triiron boride (Fe₃B) [I-42m], +1.5% equibiaxial strain in (001); r2SCAN; mean density of states in a window of roughly ±0.4 eV centred on EF: 0.558 states/eV per atom; spin polarization ratio near the Fermi energy: -31.28 %; largest single-site spin moment (m_max): 2.481 μ_B
Tl₂Ga₂Se₃S [Fmm2]; HSE06; computed energy band gap: 1.1 eV
Au4Ag4Sn [I4/mmm]; r2SCAN+SOC; mean density of states in a window of roughly ±0.2 eV centred on EF: 0.270 states/eV per atom
LiI [P63/mmc]; r2SCAN+D3(BJ); E_form: -1.6 eV per atom; vs measured: LiI (Fm-3m): formation enthalpy = -64.8 kcal/mol (single crystal, 298 K)
Pb₃Cd₂S₅ [I4/mmm], +0.75% equibiaxial strain in (100); LDA; electron effective mass m*: 0.23 m_e
Au₄SnGeSb₂ [Imma], ordering with Imma symmetry, 62% of pairs unlike; PET-MAD-S 1.6 (machine-learned potential) (remark: doubtful: it relaxed to a cell whose proportions differ from the given one's by over 8%); highest zone-center phonon frequency of the computed cell: 141.6 cm^-1; total energy with respect to the P2/m-ordered phase: -1.199 meV per atom
CaPbCl₄ [C2/m]; DD-RSH-CAM; computed energy band gap: 5.8 eV
hafnium germanate (HfGeO₄) [Cmmm]; r2SCAN (remark: without LO-TO splitting); highest phonon wavenumber at q = 0 (without LO–TO splitting): 826 cm^-1
TiNb₂Mn₃ [P4/mmm], uniaxial [001] strain of +3.6%; r2SCAN; unit-cell parameter a: 3.009 Å; unit cell dimension c: 9.385 Å; density: 7.786 g/cm³; mean nearest-neighbour distance: 2.635 Å; distance from titanium to the closest atom in its first coordination shell: 2.639 Å; distance from titanium to the furthest atom in its first coordination sphere: 2.639 Å
BaVSbO₆ [P312], fixed BaTaSbO₆ cell; PBEsol; median photon energy hν for optical transitions: 5.547 eV
Ga3Al4P6As [R3m], +2.4% biaxial strain in the (0001) plane; HSE06; volume per atom: 21 A^3/atom
Au7Co [Fm-3m], on the lattice of Ir7Co; HSE03; computed energy band gap: 0.0 eV
caesium lead bromide (CsPbBr₃) [P4/mbm], uniaxial [100] strain of -2%; HSE06; computed smallest valence-to-conduction band gap at the same k-point: 2.497 eV; E(ε) − E(0): 0.722 meV per atom; tension-positive uniaxial stress: -0.265 GPa
MnFe₅CoGe [Pm]; PBEsol; mean density of states in a window of roughly ±0.4 eV centred on EF: 0.987 states/eV per atom; spin polarization ratio near the Fermi energy: -0.65 %; largest single-site spin moment (m_max): 2.366 μ_B
Zr₂Pt₂Se₇Te [P3m1]; r2SCAN+rVV10; mean density of states in a window of roughly ±0.4 eV centred on EF: 0.234 states/eV per atom
Mo3RuIrPt [Amm2], +2.4% uniaxial strain along [001]; PBEsol (remark: doubtful); E(ε) − E(0): 8.848 meV per atom